Computed values

Q: What does HSE give for the N-N pair (NO–NO) in c-indium oxide (charge +3, spin 1/2, about C1 symmetry, nucleus: In with 4 O at 2.06 to 2.12 Å and 2 N at 2.34 to 2.40 Å, 2.4 Å from the atom with the most spin) (remark: the isotropic part lacks core polarization)?
A: The smallest-magnitude principal value of the ¹¹⁵In hyperfine tensor is -23.3 MHz, the indium-115 hyperfine tensor eigenvalue with the second-largest absolute value is -38.5 MHz and the principal ¹¹⁵In hyperfine coupling constant of largest magnitude is -42.9 MHz.